DFT results

* Zr4NiZn3 (P4/mmm), (110) surface, 6.9 Å film: HISS calculated band gap 0.00 eV
* Ti10TaNbSb4 (I-42m): r2SCAN meta-GGA calculated band gap 0.00 eV
* W2Al, (11-20) film, about 13 Å thick ({110} on the underlying cubic axes): HSE06 hybrid DFT calculated band gap 0.00 eV
* Mg3TaPd4(1 1 0) surface (P4/mmm), 10.3-Å-thick slab: HSE06 hybrid DFT calculated band gap 0.00 eV